DFT results

RPBE gives B diffusion along the Σ3 (110) twist grain boundary in bcc W (remark: the same calculation in r2SCAN missed its lab check) a segregation energy from its most stable site in bulk W (negative if bound) of -1.50 eV.